| Crystal | System | Theory | Remark | Result |
|---|---|---|---|---|
| gas-phase reaction MoCl4(NCMe)2 + SiH4 → MoHCl3(NCMe)2 + SiH3Cl | NCMe: acetonitrile | PBE0-D3(BJ) | not checked against measurements | reaction enthalpy at 298 K 26.5 kJ/mol; reaction entropy at 298 K and 1 bar 20 J/(mol K) |
| gas-phase reaction SiCl4 + HI → SiCl3I + HCl | - | PW6B95-D3(BJ)//ωB97X-D3(BJ) | - | reaction enthalpy at 298 K 17.9 kJ/mol |
| gas-phase reaction NiCp2 + H2 → NiCpH + CpH | - | r2SCAN-D4//PBE0-D3(BJ) | not checked against measurements | reaction enthalpy at 298 K 168.1 kJ/mol |
| gas-phase reaction ZnCl2 + H2O2 → Zn(OOH)Cl + HCl | - | PBE0-D3(BJ)//ωB97X-D3(BJ) | - | reaction enthalpy at 298 K 93.7 kJ/mol |
| gas-phase reaction Ru(EtCp)2 + H2 → Ru(EtCp)H + EtCpH | - | CCSD(T)//PBE0-D3(BJ) | not checked against measurements | reaction enthalpy at 298 K 374.3 kJ/mol |
| gas-phase reaction Zr(NEt2)4 → ZrH(NEt2)3 + EtN=CHMe | - | r2SCAN-D4//PBE0-D3(BJ) | not checked against measurements | reaction enthalpy at 298 K 162.9 kJ/mol |
| the gas-phase reaction RhCl(PF3)2 + NH3 → Rh(NH2)(PF3)2 + HCl | - | PBE0-D3(BJ) | not checked against measurements | reaction enthalpy at 298 K 85.6 kJ/mol; reaction entropy at 298 K and 1 bar -14 J/(mol K) |
| vapor-phase exchange reaction of AlF3 with SiH3N(CH3)2 yielding Al(N(CH3)2)F2 and SiH3F | - | PBE0-D3(BJ)//ωB97X-D3(BJ) | not checked against measurements | reaction enthalpy at 298 K 1.4 kJ/mol |
| gas-phase reaction N(CH3)3 → N(CH3)2 + CH3 | - | optB88-vdW//PBE0-D3(BJ) | - | reaction enthalpy at 298 K 313.3 kJ/mol |
| the gas-phase reaction Al(CH3CH(CH2)CH3)2(N(CH3)2) → Al(CH3CH(CH2)CH3)(CH3CHCH2)(N(CH3)2) + CH3 | - | rev-vdW-DF2//PBE0-D3(BJ) | not checked against measurements | reaction enthalpy at 298 K 315.2 kJ/mol |
| homogeneous gas-phase silylation step NbF5 + SiHCl3 → Nb(SiCl3)F4 + HF | - | ωB97M-V//ωB97X-D3(BJ) | not checked against measurements | reaction enthalpy at 298 K 160.8 kJ/mol; Gibbs energy of reaction at 100 °C and 1 bar 165.6 kJ/mol; Gibbs energy of reaction at 200 °C and 1 bar 167.6 kJ/mol; Gibbs energy of reaction at 300 °C and 1 bar 169.5 kJ/mol; Gibbs energy of reaction at 400 °C and 1 bar 171.5 kJ/mol |
| gas-phase reaction BH2OH → BH2O + H | - | PBE0-D3(BJ) | not checked against measurements | reaction enthalpy at 298 K 398.3 kJ/mol; reaction entropy at 298 K and 1 bar 113 J/(mol K) |
| the gas-phase reaction BHI2 → BI2 + H | - | ωB97M-V//PBE0-D3(BJ) | not checked against measurements | reaction enthalpy at 298 K 430.2 kJ/mol |
| gas-phase reaction between AlF3 and CH3 yielding AlF2 and CH3F by abstraction | - | CCSD(T)//ωB97X-D3(BJ) | - | reaction enthalpy at 298 K 194.0 kJ/mol |
| the gas-phase reaction CH3C(CH3)NH → CH3C(CH3)N + H | - | r2SCAN+rVV10//PBE0-D3(BJ) | not checked against measurements | reaction enthalpy at 298 K 359.1 kJ/mol |
| gas-phase reaction Al(CH3CH(CH3)O)(C2H5)2 → Al(C2H5)2(CH3) + CH3CHO | - | optB88-vdW//PBE0-D3(BJ) | not checked against measurements | reaction enthalpy at 298 K 171.6 kJ/mol |
| gas-phase reaction Mo(cyclo[CH2CHCHCHCHCHCH])(CO)2 + Si(OH)2(OSiH3)2 → MoH(cyclo[CH2CHCHCHCHCHCH])(OSi(OH)(OSiH3)2)(CO)2 | second reactant: a molecular model of a geminal silanol; surface modeled: silica | ωB97M-V//ωB97X-D3(BJ) | not checked against measurements | reaction enthalpy at 298 K -103.7 kJ/mol; Gibbs energy of reaction at 100 °C and 1 bar -23.8 kJ/mol; Gibbs energy of reaction at 200 °C and 1 bar -1.6 kJ/mol; Gibbs energy of reaction at 300 °C and 1 bar 20.6 kJ/mol; Gibbs energy of reaction at 400 °C and 1 bar 42.7 kJ/mol |
| vapor-phase conversion of SiHCl3 and SiH3N(CH3)2 into SiCl3N(CH3)2 and SiH4 by exchange of ligands | - | CCSD(T)//ωB97X-D3(BJ) | not checked against measurements | reaction enthalpy at 298 K -32.7 kJ/mol |
| gas-phase silylation Ti(N(CH3)2)3Cp + SiH4 → Ti(N(CH3)2)2(SiH3)Cp + HN(CH3)2 | - | PBE0-D3(BJ)//ωB97X-D3(BJ) | not checked against measurements | reaction enthalpy at 298 K 45.2 kJ/mol |
| gas-phase reaction Si(CH3)3(N(C(CH3)(NCH3))(CH3)) → Si(CH3)3(N(C(CH3)(N))(CH3)) + CH3 | - | optB88-vdW//PBE0-D3(BJ) | - | reaction enthalpy at 298 K 312.1 kJ/mol |
| gas-phase reaction Zn(vinyl)2 → ZnH(vinyl) + C2H2 | - | CCSD(T)//PBE0-D3(BJ) | not checked against measurements | reaction enthalpy at 298 K 162.7 kJ/mol |
| the gas-phase reaction Ni(EtCp)2 → Ni(EtCp) + EtCp | - | ωB97M-V//PBE0-D3(BJ) | not checked against measurements | reaction enthalpy at 298 K 336.5 kJ/mol |
| gas-phase reaction AsH2(NEt2) → AsH + HNEt2 | - | CCSD(T)//PBE0-D3(BJ) | not checked against measurements | reaction enthalpy at 298 K 116.9 kJ/mol |
| gas-phase reaction Al(CH3CH(CH2)CH3)2(MeCp) → Al(CH3CH(CH2)CH3)(MeCp) + CH3CH(CH2)CH3 | - | CCSD(T)//PBE0-D3(BJ) | not checked against measurements | reaction enthalpy at 298 K 308.9 kJ/mol |